When RuCo$_2$AgCu$_4$ in R-3m, No. 166 is calculated with SevenNet-0 (machine-learned potential), the softest optical mode frequency at q = 0 (negative if unstable) is 57.36 cm-1.
We ran B1WC on C$_6$H$_{16}$O$_4$P$_2$ in P-1, No. 2 (at 4 gigapascals) and found that its computed band-gap energy is 4.43 eV.
We ran MN15 on TiSn$_2$O$_6$ in P-31c, No. 163 and found that its computed band-gap energy is 6.06 eV.
When La$_2$MoO$_2$ in I4/mmm, No. 139 is calculated with v2-sregTM (remark: doubtful: a missing or small moment may come from starting with too little spin, or none), the mean density of states in a window of roughly ±0.2 eV centred on E$_F$ is 1.257 states/eV per atom.
We ran GGA-PBEsol on Mo in I4/mmm, No. 139 and found that its mean density of states in a window of roughly ±0.4 eV centred on E$_F$ is 0.962 states/eV per atom.
When WMo$_2$TiSe$_8$ in P3m1, No. 156 (+2.4% [11-20] uniaxial strain) is calculated with BEEF-vdW, the computed band-gap energy is 0.00 eV.
We ran PET-OMat-S+D3(BJ) (machine-learned potential) on SbSe2 in C2/m (+3% biaxial strain in the (001) plane, other dimensions held) and found that its energy difference ΔE with respect to the unstrained lattice is 9.490 meV/atom and its average of the two in-plane principal stresses (tension taken as positive) is 1.705 GPa.
When BeAg2SnSe4 in No. 121 is calculated with GGA-PBEsol, the mean density of states in a window of roughly ±0.2 eV centred on E$_F$ is 0.097 states/eV per atom.